First-principles data

Ga4PAsSb2 (space group #160), at 6 GPa by optB88-vdW → DOS near EF (about ±0.2 eV) 0.029 states/eV per atom
ZrNb2Se4Te2 (space group #156) by r2SCAN+rVV10+SOC → DOS near EF (about ±0.2 eV) 0.604 states/eV per atom
nickel nitride NiN (space group #216) by r2SCAN+rVV10 → DOS near EF (about ±0.2 eV) 0.865 states/eV per atom, mean Fermi velocity ⟨vF⟩ 5.121 10⁵ m/s
PtPd3 (space group P-6m2) by DFT-LDA → DOS near EF (about ±0.2 eV) 2.209 states/eV per atom, mean Fermi velocity ⟨vF⟩ 2.517 10⁵ m/s
intermetallic Ca2Cu2Sn (space group #65) by DFT-LDA (remark: doubtful: it relaxed to a cell whose proportions differ from the given one's by over 8%) → DOS near EF (about ±0.2 eV) 0.419 states/eV per atom
intermetallic WCuAl (space group #74) by DFT-LDA → DOS near EF (about ±0.2 eV) 0.332 states/eV per atom
intermetallic Ag3CoAl4 (space group #123) by r2SCAN+rVV10 → DOS near EF (about ±0.2 eV) 0.269 states/eV per atom, spin polarization around the Fermi energy 3.77 %, maximum local spin moment 0.968 μB
BaCo2Ge2 (space group I4/mmm) by LDA+U → DOS near EF (about ±0.2 eV) 0.385 states/eV per atom
Sn2Zn2SeTe3 (space group R3m) by HSE → DOS near EF (about ±0.2 eV) 0.038 states/eV per atom
intermetallic HfCuZn4 (space group #191), on the lattice of HfPdZn4 by GGA-PBEsol → DOS near EF (about ±0.2 eV) 0.401 states/eV per atom, unscreened plasma energy averaged over polarisation directions 5.696 eV, ħω_p,ab 4.939 eV, Drude plasma frequency for light polarized along c 6.967 eV, orientation-averaged ρλ product 10.94 10⁻¹⁶ Ω m², basal-plane resistivity scaling figure of merit (ρ0λ) 13.51 10⁻¹⁶ Ω m²
intermetallic WTaRuNi (space group #47), on the lattice of WMoRuNi by GGA-PBEsol → DOS near EF (about ±0.2 eV) 0.677 states/eV per atom, mean Fermi velocity ⟨vF⟩ 5.221 10⁵ m/s, maximum local spin moment 0.000 μB, unscreened plasma energy averaged over polarisation directions 6.927 eV, orientation-averaged ρλ product 6.569 10⁻¹⁶ Ω m²
intermetallic CoNi5 (space group #123) by GGA-PBEsol → DOS near EF (about ±0.2 eV) 1.372 states/eV per atom, spin polarization around the Fermi energy -75.61 %, modulus of rigidity (Hill average) 115.7 GPa, Young's modulus (Voigt–Reuss–Hill average) 298.0 GPa, C11 428.1 GPa, C12 94.44 GPa